When TiTaVSi$_6$ [P2, No. 3] is calculated with PBEsol, the ΔH$_f$ is -0.61 eV per atom.